DFT results

WNbC2 (Pmm2, #25)
functional: DFT-r2SCAN
density of states N(E) averaged over approximately E_F ± 0.2 eV: 0.605 states/eV per atom
Fermi velocity averaged over the Fermi surface: 3.710 10⁵ m/s

Nb4B2SnSb (P-6m2, #187)
functional: DFT-HSE06
density of states N(E) averaged over approximately E_F ± 0.2 eV: 0.237 states/eV per atom

LuNi4Au (F-43m, #216)
functional: r2SCAN+rVV10
density of states N(E) averaged over approximately E_F ± 0.2 eV: 0.908 states/eV per atom

Mg6AgSn (P4/mmm, #123)
functional: optB88-vdW
remark: doubtful
density of states N(E) averaged over approximately E_F ± 0.2 eV: 0.360 states/eV per atom

Ba2CdIn (Fm-3m, #225), on the lattice of Ba2ZnIn
functional: DFT (LDA)
density of states N(E) averaged over approximately E_F ± 0.2 eV: 0.646 states/eV per atom
Fermi velocity averaged over the Fermi surface: 5.547 10⁵ m/s

Ni5Ag3 (Cmmm, #65)
functional: DFT-r2SCAN
density of states N(E) averaged over approximately E_F ± 0.2 eV: 0.950 states/eV per atom
spin polarization P close to the Fermi level: -69.28 %
highest spin moment of any atom: 0.739 μ_B

ZrNbW2N4 (Pmm2)
functional: SCAN
density of states N(E) averaged over approximately E_F ± 0.2 eV: 0.263 states/eV per atom

CdHg2Mn2O5 (R3m), on the lattice of CdHg2Zn2O5
functional: DFT (LDA)
density of states N(E) averaged over approximately E_F ± 0.2 eV: 0.241 states/eV per atom
spin polarization P close to the Fermi level: 59.08 %
highest spin moment of any atom: 3.765 μ_B

cubic Laves phase TiCr2, -1.5% biaxial strain in the (001) plane
functional: OFR2
density of states N(E) averaged over approximately E_F ± 0.2 eV: 0.523 states/eV per atom
energy relative to the unstrained structure: 5.774 meV atom⁻¹
mean biaxial stress (tension positive): -4.669 GPa

cubic perovskite BaMoO3 (Pm-3m, #221), -1% uniaxial strain along [001]
functional: DFT-HSE06
density of states N(E) averaged over approximately E_F ± 0.2 eV: 0.319 states/eV per atom
energy relative to the unstrained structure: 0.433 meV atom⁻¹
stress along the uniaxial loading direction (positive for tension): -1.267 GPa

Cd2AgSn (F-43m, #216)
functional: DFT (LDA)
density of states N(E) averaged over approximately E_F ± 0.2 eV: 0.490 states/eV per atom
Fermi velocity averaged over the Fermi surface: 10.49 10⁵ m/s

RuNi2Cu (P-6m2, #187), -0.75% uniaxial strain along [1-100]
functional: OFR2
density of states N(E) averaged over approximately E_F ± 0.2 eV: 1.076 states/eV per atom
Fermi velocity averaged over the Fermi surface: 3.205 10⁵ m/s

TaSi2 (Cmcm, #63)
functional: DFT-PBEsol
density of states N(E) averaged over approximately E_F ± 0.2 eV: 0.425 states/eV per atom

ZrPtPdZn (I-4m2, #119)
functional: DFT (LDA)
density of states N(E) averaged over approximately E_F ± 0.2 eV: 0.467 states/eV per atom
Fermi velocity averaged over the Fermi surface: 2.489 10⁵ m/s

In5N2PAs2 (R3m, #160), +1.6% biaxial strain in the (0001) plane
functional: DFT-HSE06
density of states N(E) averaged over approximately E_F ± 0.2 eV: 0.061 states/eV per atom
energy relative to the unstrained structure: 4.684 meV atom⁻¹
mean biaxial stress (tension positive): 2.095 GPa

Heusler Co2FeSn
functional: rMS-RPBEl
density of states N(E) averaged over approximately E_F ± 0.2 eV: 0.344 states/eV per atom
Fermi velocity averaged over the Fermi surface: 5.167 10⁵ m/s
spin polarization P close to the Fermi level: -11.21 %
highest spin moment of any atom: 3.097 μ_B

Lu2NiZnSi2 (Pmm2, #25)
functional: DFT-PBEsol
remark: doubtful: it relaxed to a cell whose proportions differ from the given one's by over 8%
density of states N(E) averaged over approximately E_F ± 0.2 eV: 0.459 states/eV per atom
Voigt–Reuss–Hill shear modulus: 62.48 GPa
Young's modulus E in the Hill approximation: 155.3 GPa
directionally averaged bare plasma frequency: 4.838 eV
ρ_0λ averaged over transport directions: 12.40 10⁻¹⁶ Ω m²
Poisson's ratio (Hill): 0.243

Fe2Co (Fd-3m, #227), on the lattice of Fe2Pd
functional: PBEsol+SOC
density of states N(E) averaged over approximately E_F ± 0.2 eV: 1.391 states/eV per atom
highest spin moment of any atom: 2.075 μ_B
maximum absolute m_orb over all atomic sites: 0.166 μ_B

Heusler MnFe2Si
functional: PBEsol+SOC
density of states N(E) averaged over approximately E_F ± 0.2 eV: 1.002 states/eV per atom
highest spin moment of any atom: 2.427 μ_B
maximum absolute m_orb over all atomic sites: 0.014 μ_B

2Ha-TaSe2, +0.8% uniaxial strain along [1-100]
functional: r2SCAN+D3(BJ)
density of states N(E) averaged over approximately E_F ± 0.2 eV: 0.784 states/eV per atom
energy relative to the unstrained structure: 0.644 meV atom⁻¹
stress along the uniaxial loading direction (positive for tension): 1.173 GPa

CaGaSi (Imma, #74)
functional: DFT-HSE06
density of states N(E) averaged over approximately E_F ± 0.2 eV: 0.288 states/eV per atom

VCo3Ga2 (P4/mmm, #123)
functional: SOGGA
density of states N(E) averaged over approximately E_F ± 0.2 eV: 0.743 states/eV per atom
Voigt–Reuss–Hill shear modulus: 100.1 GPa
Young's modulus E in the Hill approximation: 260.9 GPa
elastic stiffness constant C11: 337.2 GPa
elastic stiffness constant C12: 141.3 GPa
elastic stiffness constant C13: 185.7 GPa

La2NiZnSi2 (Pmm2)
functional: BLYP
density of states N(E) averaged over approximately E_F ± 0.2 eV: 0.737 states/eV per atom

WMo3C4 (P-6m2, #187)
functional: HSE12
density of states N(E) averaged over approximately E_F ± 0.2 eV: 0.134 states/eV per atom

CrRh4 (I4/m, #87), +1% uniaxial strain along [100], other dimensions held
functional: MGGAC
density of states N(E) averaged over approximately E_F ± 0.2 eV: 0.972 states/eV per atom
spin polarization P close to the Fermi level: 23.33 %
highest spin moment of any atom: 3.099 μ_B

In2Ga2N3As (Pmm2), +3.6% biaxial strain in the (010) plane
functional: DFT-PBEsol
density of states N(E) averaged over approximately E_F ± 0.2 eV: 0.186 states/eV per atom
energy relative to the unstrained structure: 25.04 meV atom⁻¹
mean biaxial stress (tension positive): 5.971 GPa

NbZn2 (P6/mmm, #191)
functional: HISS+SOC
density of states N(E) averaged over approximately E_F ± 0.2 eV: 0.234 states/eV per atom
Fermi velocity averaged over the Fermi surface: 5.549 10⁵ m/s

HfFe4Pd (F-43m, #216), +4.5% shear strain between [110] and [001]
functional: DFT-HSE06
density of states N(E) averaged over approximately E_F ± 0.2 eV: 0.479 states/eV per atom
spin polarization P close to the Fermi level: -26.95 %
highest spin moment of any atom: 3.084 μ_B
energy relative to the unstrained structure: 7.368 meV atom⁻¹
stress in shear: 3.707 GPa

A15 Nb3Au, -0.5% biaxial strain in the (110) plane
functional: DFT-HSE06
density of states N(E) averaged over approximately E_F ± 0.2 eV: 1.255 states/eV per atom
energy relative to the unstrained structure: 0.461 meV atom⁻¹
mean biaxial stress (tension positive): -1.091 GPa

BaPtGa (P-6m2)
functional: MGGAC
density of states N(E) averaged over approximately E_F ± 0.2 eV: 0.776 states/eV per atom
Fermi velocity averaged over the Fermi surface: 4.325 10⁵ m/s

BaRh2GeAs (I4mm), +3% biaxial strain in the (001) plane, other dimensions held
functional: HISS+SOC
density of states N(E) averaged over approximately E_F ± 0.2 eV: 0.363 states/eV per atom
energy relative to the unstrained structure: 25.62 meV atom⁻¹
mean biaxial stress (tension positive): 5.835 GPa

ZrIrAuZn (I-4m2)
functional: BEEF-vdW
density of states N(E) averaged over approximately E_F ± 0.2 eV: 0.412 states/eV per atom
Fermi velocity averaged over the Fermi surface: 2.663 10⁵ m/s